Task: estimate the r2SCAN result for Cr₂MnCo [#99].
Answer: 400–700 nm absorption cross section per volume of a sphere in water in the small-particle limit 8.2 μm²/μm³ and 700–1350 nm absorption cross section per volume of a sphere in water in the small-particle limit 2.9 μm²/μm³

Q: What does r2SCAN give for Y₃Pd₂CuAl₃ [#189]?
A: The 400–700 nm absorption cross section per volume of a sphere in water in the small-particle limit is 17 μm²/μm³ and the 700–1350 nm absorption cross section per volume of a sphere in water in the small-particle limit is 5.7 μm²/μm³.

Q: What does r2SCAN give for Ti2Mn3Al [P4/mmm]?
A: The 400–700 nm absorption cross section per volume of a sphere in water in the small-particle limit is 14 μm²/μm³ and the 700–1350 nm absorption cross section per volume of a sphere in water in the small-particle limit is 6.2 μm²/μm³.

Q: What does r2SCAN+rVV10 give for Ca₃Ag₄Bi₄ [#71]?
A: The 400–700 nm absorption cross section per volume of a sphere in water in the small-particle limit is 9.7 μm²/μm³ and the 700–1350 nm absorption cross section per volume of a sphere in water in the small-particle limit is 4.1 μm²/μm³.

Q: What does r2SCAN+rVV10 give for Si₂Se [#63]?
A: The 400–700 nm absorption cross section per volume of a sphere in water in the small-particle limit is 3.2 μm²/μm³ and the 700–1350 nm absorption cross section per volume of a sphere in water in the small-particle limit is 0.46 μm²/μm³.

Task: estimate the r2SCAN result for Ca2PdZn3Ga4 [P-4m2].
Answer: 400–700 nm absorption cross section per volume of a sphere in water in the small-particle limit 21 μm²/μm³ and 700–1350 nm absorption cross section per volume of a sphere in water in the small-particle limit 4.4 μm²/μm³

Q: What does r2SCAN give for FeRh4CuAl2 [P4/mmm]?
A: The 400–700 nm absorption cross section per volume of a sphere in water in the small-particle limit is 13 μm²/μm³ and the 700–1350 nm absorption cross section per volume of a sphere in water in the small-particle limit is 4.4 μm²/μm³.

Task: estimate the r2SCAN result for Ti₃Co₂Ga [#123].
Answer: 400–700 nm absorption cross section per volume of a sphere in water in the small-particle limit 9.7 μm²/μm³ and 700–1350 nm absorption cross section per volume of a sphere in water in the small-particle limit 4.6 μm²/μm³

Task: estimate the r2SCAN result for Tb₄Rh₇Sb₆ [#229].
Answer: 400–700 nm absorption cross section per volume of a sphere in water in the small-particle limit 16 μm²/μm³ and 700–1350 nm absorption cross section per volume of a sphere in water in the small-particle limit 4.9 μm²/μm³

Task: estimate the r2SCAN result for Ho₂ReC₂ [#62].
Answer: 400–700 nm absorption cross section per volume of a sphere in water in the small-particle limit 15 μm²/μm³ and 700–1350 nm absorption cross section per volume of a sphere in water in the small-particle limit 6.6 μm²/μm³

Task: estimate the r2SCAN result for tetragonal Ta₅Si₃.
Answer: 400–700 nm absorption cross section per volume of a sphere in water in the small-particle limit 12 μm²/μm³ and 700–1350 nm absorption cross section per volume of a sphere in water in the small-particle limit 4.6 μm²/μm³

Task: estimate the r2SCAN+rVV10 result for PdAsSe4 [P2/m].
Answer: 400–700 nm absorption cross section per volume of a sphere in water in the small-particle limit 11 μm²/μm³ and 700–1350 nm absorption cross section per volume of a sphere in water in the small-particle limit 4.6 μm²/μm³

Q: What does r2SCAN give for CaNi₂Zn₃ [#191]?
A: The 400–700 nm absorption cross section per volume of a sphere in water in the small-particle limit is 16 μm²/μm³ and the 700–1350 nm absorption cross section per volume of a sphere in water in the small-particle limit is 6.7 μm²/μm³.

Q: What does r2SCAN give for Ce2Tc3Cu [C2/m]?
A: The 400–700 nm absorption cross section per volume of a sphere in water in the small-particle limit is 9.2 μm²/μm³ and the 700–1350 nm absorption cross section per volume of a sphere in water in the small-particle limit is 2.7 μm²/μm³.

Task: estimate the r2SCAN result for ScHfPd₂Al₄ [#38].
Answer: 400–700 nm absorption cross section per volume of a sphere in water in the small-particle limit 16 μm²/μm³ and 700–1350 nm absorption cross section per volume of a sphere in water in the small-particle limit 4.4 μm²/μm³

Task: estimate the r2SCAN result for Ti₄InAlN₂ [#187].
Answer: 400–700 nm absorption cross section per volume of a sphere in water in the small-particle limit 14 μm²/μm³ and 700–1350 nm absorption cross section per volume of a sphere in water in the small-particle limit 5.5 μm²/μm³